Simulation summary

According to RPBE//rev-vdW-DF2, the Langmuir–Hinshelwood step from Rh(acac)3* and O* to Rh(CH$_{3}$C(O)CHC(CH$_{2}$)O)(acac)2* and OH* on Rh(100) (acac: acetylacetonate) (remark: this method puts whole depositions too far uphill) has a reaction energy (each species adsorbed separately) of -0.74 eV.

According to r2SCAN+rVV10//rev-vdW-DF2, the reaction Sc(MeCp)3* → Sc(cyclo[C(CH2)CHCHCHCH])(MeCp)2* + H* on Sc/Si-terminated ScSi(010) (axes c < a < b) (remark: this method puts whole depositions too far uphill; an adsorbed state has a lower form, perhaps behind a barrier; an adsorbate's ring lies on the surface, and has nearly left its metal) has a reaction energy (each species adsorbed separately) of -1.12 eV.

According to r2SCAN+rVV10, the etch step (*Ge)2GeF2 + F(g) → (*Ge)GeF3 + *Ge• (F• breaking the Ge-Ge back bond; once the site has reacted with 1 F2) on mono-F-terminated Ge(100)-(2×1) (one F bonded to each dimer atom) (in-plane supercell area: 1.28 nm2) (remark: not checked against measurements; its electronic state is in doubt) has a reaction energy (from the separated reactants to the product) of -3.13 eV.

According to HSE06-D3(BJ)//r2SCAN+rVV10, the reaction O-H* + O-ZrCl3* → (O)2ZrCl2* + HCl (later ligand exchange; following O-H* + ZrCl4 → O-ZrCl3* + HCl; the grafted Zr is bonded to one O and two OH of the surface) on hydroxylated (0001) slab of hexagonal La$_{2}$O$_{3}$ bearing 10.0 OH per square nanometer of surface (1.20 nm² simulation cell) (remark: not checked against measurements; may be largely strain; other bonds change too) has a reaction energy (to the separated products) of 2.40 eV, a reaction energy (to the adsorbed products, before desorption) of 1.51 eV and a desorption energy of the gaseous product of 0.89 eV.